First-principles data

O-vacancy defect near the interface of an amorphous ZrO<sub>2</sub> film on amorphous Al<sub>2</sub>O<sub>3</sub>, site in the amorphous Al<sub>2</sub>O<sub>3</sub> film, 5.2 Å off interface 2, CN = 3 (Al)
functional: DFT-HSE06
remark: one site in one model; a metastable level; this method missed its lab check; includes rebonding
vertical trap level E<sub>T</sub> − E<sub>V</sub>(a-ZrO<sub>2</sub>) for charge +1 → 0: 4.95 eV
reorganization energy in the final charge state, q = +1 → 0: 1.44 eV
vertical trap level E<sub>T</sub> − E<sub>V</sub>(a-ZrO<sub>2</sub>) for charge 0 → +1: 1.90 eV
reorganization energy in the final charge state, q = 0 → +1: 1.61 eV
mass-weighted structural difference between the equilibrium geometries in charge states +1 and 0: 7.0 amu^½ Å

gaseous SiHBr2I, name: dibromoiodosilane
functional: ωB97M-V without VV10//ωB97X-D3(BJ)
remark: not checked against measurements
α<sub>iso</sub> (static, electronic): 15.2 Å3

ordered Hf<sub>0.5</sub>Zr<sub>0.5</sub>O<sub>2</sub> (Pc, #7), Cr at an interstitial site (Cr<sub>i</sub>), chemically ordered alloy, most stable configuration on the diffusion path
functional: DFT-r2SCAN
remark: a rival form or path lies close; not checked against measurements
relaxation volume in charge state +3 with the Fermi level at the valence band maximum: 19.3 Å3
defect relaxation volume in charge state +3 at E<sub>F</sub> = E<sub>CBM</sub>: 25.5 Å3

substitutional Pt on the Ni site 4.4 Å below the Ni-terminated δ-Ni<sub>2</sub>Si(100) surface, indices refer to a cell with b < a < c
functional: RPBE on rescaled rev-vdW-DF2 geometries
remark: the same calculation in rev-vdW-DF2 missed its lab check on pure metals; the clean slab may be magnetic
ΔE for host + Pt(s) → host with Pt replacing one Ni + Ni(s, ferromagnetic): -0.06 eV

amorphous indium gallium zinc oxide with an atomic ratio of In:Ga:Zn = 1:1:2, In atom (bonded to 5 O at 2.04 to 2.29 Å), undefected host, quenched structure no. 4
functional: DFT-r2SCAN
remark: such values missed their lab check, which had only other elements; a learned potential made the glass
¹¹⁵In NMR quadrupolar coupling parameter C_Q: -254 MHz
η (EFG): 0.88

one Ne atom on free-standing monolayer h-BN with a triangular nine-atom hole (six B and three N) whose 9 rim atoms each carry one H
functional: HSE06-D3(BJ) on r2SCAN+rVV10 geometries
remark: r2SCAN+rVV10 missed its lab check on the few such cases measured
physisorption energy E<sub>phys</sub> (negative if exothermic): -0.043 eV

an O vacancy near the interface of amorphous HfO2 on amorphous InGaZnO4, 0.5 Å into the amorphous InGaZnO4 from interface 2, total charge +2, reaction: H in the O vacancy + H on a nearby anion → the vacancy + H2
functional: HSE06 + transition-state theory with a kT/h prefactor
remark: one path at one site in one model; not checked against measurements
log10 of the ZPE-corrected reverse rate constant in s⁻¹ at 125 °C: 10.5
log10 of the ZPE-corrected reverse rate constant in s⁻¹ at 400 °C: 11.7

C (Fd-3m), Ir on C's site, charge +1, no free-carrier scattering
functional: HSE06 (partly with r2SCAN force constants) + T-matrix and Boltzmann transport
remark: the same calculation in r2SCAN missed its lab check on dopants that give free carriers; from a small supercell, whose images affect the defect strongly
defect concentration at which κ<sub>latt</sub>(300 K) is 10% below its defect-free value: 1.1e+18 per cm³
defect concentration at which κ<sub>latt</sub>(300 K) is 50% below its defect-free value: 1.8e+19 per cm³

amorphous MoO3 with 4.1 OH per nm² (a model of molybdenum's native oxide), reaction O-H* + Ru(C6H6)(chd) → O-Ru(C6H6)(chd·H)* (Ru(C6H6)(chd) = (benzene)(1,3-cyclohexadiene)ruthenium), 1.46 nm² cell
functional: optB88-vdW//r2SCAN+rVV10
remark: r2SCAN+rVV10 missed its lab check on barriers; a lower path may exist; from a constrained structure, not a true saddle; its electronic state is in doubt; one patch of a glass that a learned potential made
transition-state energy relative to the adsorbed state: 1.66 eV
transition-state energy relative to the separated reactants: -0.26 eV

methylated amorphous SiO2 (a model of SiOCH), with 2.8 Si-CH3 and 1.4 OH per nm², reaction O-[C3H9Si]* + CoCp2 → O-Co(C5H5)* + [C3H9Si]C5H5 (CoCp2 = bis(cyclopentadienyl)cobalt) at a full inhibitor layer of (dimethylamino)trimethylsilane (bound by SiMe3(NMe2) + H* → SiC3H9* + C2H7N; 0.7 per nm²), 1.45 nm² cell, gas at 10 Pa
functional: transition-state theory on rev-vdW-DF2//r2SCAN+rVV10
remark: not checked against measurements; a higher saddle may lie on the way; from a constrained structure, not a true saddle; one patch of a glass that a learned potential made; the slab may have a lower form; with estimated vibrations
base-10 logarithm of the unimolecular rate constant from the adsorbed state in s⁻¹ at 250 °C: -14.5

Si (silicon), Mn<sub>i</sub> diffusion, path: the lowest for long-range travel, charge +1
functional: DFT-PBEsol
migration energy barrier: 0.69 eV

RhAl (rhodium aluminide) (Pm-3m, #221), freestanding 0.84-nm-thick (110)-oriented thin film, 4-layer slab
functional: DFT-r2SCAN
remark: this method missed its lab check on elements' work functions
work function: 4.88 eV

NH on the mixed cobalt/silicon-terminated CoSi (100) surface
functional: rev-vdW-DF2
remark: this method missed its lab check
ΔE<sub>form</sub> (ref. NH<sub>3</sub>(g) and H<sub>2</sub>(g)): -0.11 eV

isolated neutral Sn–W diatomic system, lowest state found, head-on (180° c.m. scattering), c.m. energies
functional: scalar-relativistic ωB97M-V
remark: not checked against measurements; lacks spin-orbit coupling, which matters here
r<sub>min</sub>(E = 1 eV): 2.074 Å
r<sub>min</sub>(E = 3 eV): 1.967 Å
r<sub>min</sub>(E = 10 eV): 1.769 Å
r<sub>min</sub>(E = 30 eV): 1.532 Å
r<sub>min</sub>(E = 100 eV): 1.245 Å

rutile TiO2, (101) film at -1% biaxial strain, space group P21/c
functional: HSE06 on r2SCAN+rVV10 geometries
remark: not checked against measurements
theoretical energy band gap: 3.42 eV

clean TiN(100), reaction RuO4 → RuO3* + O* at a full inhibitor layer of trimethoxy(propyl)silane (bound by Si(nPr)(OMe)3 → SiC5H13O2* + CH3O*; 1.7 per nm²), less one molecule per cell,, A = 1.78 nm², P = 10 Pa
functional: transition-state theory on r2SCAN+rVV10
remark: not checked against measurements; from a constrained structure, not a true saddle; other bonds change too; with estimated vibrations
common logarithm of the rate coefficient for the reverse process (per second) at 250 °C: 5.7

Ge (germanium), Bi at a substitutional site (Bi<sub>Ge</sub>), q = +1, no scattering by free electrons or holes
functional: r2SCAN + T-matrix and Boltzmann transport
remark: this method missed its lab check on dopants that give free carriers
defect concentration at which κ<sub>latt</sub>(300 K) is 10% below its defect-free value: 8e+18 per cm³
defect concentration at which κ<sub>latt</sub>(300 K) is 50% below its defect-free value: 1.8e+20 per cm³

amorphous In-Ga-Zn oxide (In:Ga:Zn = 5:1:3), O atom (bonded to 2 In, 1 Ga and 1 Zn at 1.83 to 2.40 Å), defect-free, quenched sample 1
functional: HSE06 on r2SCAN geometries
remark: such values missed their lab check; a learned potential made the glass
¹⁷O quadrupole coupling C_Q (eQV_zz/h): 1.83 MHz

gas-phase dissociation GeMe2(NH2)⁺ → GeMe(NH2)⁺ + CH3
functional: ωB97M-V//ωB97X-D3(BJ)
remark: not checked against measurements
energy change on dissociation at 0 K: 3.68 eV

gas-phase silylation reaction MoO<sub>2</sub>I<sub>2</sub> + SiH<sub>4</sub> → MoO<sub>2</sub>(SiH<sub>3</sub>)I + HI
functional: ωB97X-D3(BJ)
remark: a species has a lower, rearranged form
S(products) − S(reactants) at 298 K and 1 bar: 21.0 J/(mol K)
vibrational zero-point term in Δ<sub>r</sub>H: -5.6 kJ mol⁻¹

monoclinic HfO2 (P21/c), Sn on Hf's site next to interstitial H, charge -1
functional: DFT-r2SCAN
O Bader charge (mean of 2 atoms, 2.9 Å from defect centre): -1.33 e
Bader charge of one O atom 3.4 Å from the defect center: -1.35 e
O Bader charge (mean of 2 atoms, 3.6 Å from defect centre): -1.31 e
Bader charge of one Hf atom 3.8 Å from the defect center: 2.59 e
Bader charge of one O atom 3.9 Å from the defect center: -1.29 e
Bader charge of one O atom 4.1 Å from the defect center: -1.28 e

Lu7Te (Cmcm), r2SCAN structure, axes a < b < c
functional: LAK + Boltzmann transport with a constant mean free path
remark: the same calculation in r2SCAN missed its lab check; a lower, magnetic state may exist; so anisotropic that a polycrystal's value can lie far from the mean
n<sub>H</sub>(295 K) from the magnitude of the mean Hall coefficient: 2.13 ×10²² cm⁻³
Hall mobility at 295 K normalized to a 1 nm mean free path: 1.09 cm2/V·s

ferroelectric LiTaO3 (R3c), S on O's site
functional: r2SCAN with HSE06 band edges
remark: a further charge may be stable
most positive stable charge state: 4 e
lowest stable charge state: 0.00 e

gaseous GaHMe, name: hydrido(methyl)gallium
functional: ωB97X-D3(BJ)
net Hirshfeld charge on the Ga atom: 0.29 e
Hirshfeld charge q of the H atom bonded only to the central Ga: -0.14 e
methyl ligand charge (Hirshfeld): -0.16 e
Ga Hirshfeld spin population: 0.76
Hirshfeld spin population ρ<sub>spin</sub> of the single-atom H substituent on the central Ga: 0.11
sum of Hirshfeld atomic spin populations over the methyl ligand: 0.14

one Ti atom on substrate-free monolayer 1H-MoTe<sub>2</sub> with one vacant Mo site
functional: r2SCAN+rVV10
remark: this method missed its lab check; the top is a crossing of two electronic states
energy at the penetration transition state, referenced to the free atom: -3.87 eV
E<sub>TS</sub> for penetration vs. bulk Ti: 1.00 eV
energy change from an adatom on the pristine sheet to the transition state for crossing the sheet: -2.05 eV

reaction IrCl(CO)3(g) + SiH3CH3(g) → IrSi(s) + 3 CO(g) + H2(g) + CH3(g) + HCl(g)
functional: ωB97M-V with measured sublimation enthalpies and rev-vdW-DF2's formation energy of the solid
remark: this method missed its lab check
ΔH<sub>r</sub> at 298 K: 1.71 eV

gas-phase dissociation MoCpBr2 → MoCpBr + Br
functional: B2GP-PLYP-D3(BJ)//ωB97X-D3(BJ)
remark: not checked against measurements
BDE(0 K): 3.30 eV

GaCl3 adsorbed on bare Rh(111), coverage 1.01 per nm², reacted: split into GaCl (on Rh) and 2 × Cl (on Rh), 2 Ga-Cl bonds opened
functional: vdW-DF2
remark: the same calculation in r2SCAN+rVV10 missed its lab check; counts from the monomer, though the vapour can be largely dimers; other products may be lower
reaction energy for chemisorption from the gas, with reaction at the surface (negative = exothermic): -2.38 eV

an isolated pair of neutral La and W atoms, lowest electronic state found, head-on collision, by centre-of-mass energy
functional: scalar-relativistic PBE0
remark: not checked against measurements
r<sub>min</sub>(E = 1000 eV): 0.757 Å
r<sub>min</sub>(E = 3000 eV): 0.560 Å

amorphous indium gallium zinc oxide with an atomic ratio of In:Ga:Zn = 3:1:2, In atom (bonded to 6 O; 3.87 Å from the defect) at interstitial H (charge -1; as a hydroxyl; nearest metals Ga at 2.4 Å, In at 2.6 Å, Zn at 2.7 Å, In at 2.7 Å and In at 2.9 Å)
functional: DFT-r2SCAN
remark: such values missed their lab check, which had only other elements; a learned potential made the glass; metals trap two of the electrons, and in HSE06 such forms are almost never as stable as charge +1; includes a lasting rearrangement of the glass
¹¹⁵In NMR quadrupolar coupling parameter C_Q: -196 MHz
η (EFG): 0.53

the gas-phase ion-pair formation e⁻ + tBuOH → (CH3)2COH⁺ + CH3⁻ + e⁻, parent molecule: tert-butanol
functional: PBE0-D3(BJ)//ωB97X-D3(BJ)
remark: not checked against measurements
thermodynamic threshold energy at 0 K: 9.67 eV

gas-phase dissociation Sn(tBu)(NMe2)3 → Sn(NMe2)3 + tBu
functional: B2GP-PLYP-D3(BJ)//ωB97X-D3(BJ)
remark: not checked against measurements
BDE(0 K): 2.24 eV